Calculated properties

* SrMnIrP2 in I-4m2, No. 119: MACE-MPA-0 (machine-learned potential) heat of formation -0.84 eV/atom
* CaNi3PdGa6 in Amm2, No. 38: DFT-r2SCAN heat of formation -0.46 eV/atom
* Cd2Mg3ZnO6 in Cm, No. 8: MACE-MPA-0 (machine-learned potential) heat of formation -2.01 eV/atom
* Cs4KAu5 in P4/mmm, No. 123: WC heat of formation -0.24 eV/atom
* CsIBr in Cm, No. 8: DFT-HSE06 heat of formation -1.32 eV/atom
* Ba4Cu2Au in C2/m, No. 12: DFT-r2SCAN heat of formation -0.17 eV/atom
* cubic hafnium pyrovanadate in Pa-3, No. 205: SCAN+rVV10 (remark: doubtful: it includes the strain energy of another functional's geometry) heat of formation -2.99 eV/atom
* Sc2TeSe in P-6m2, No. 187: DFT-r2SCAN heat of formation -1.57 eV/atom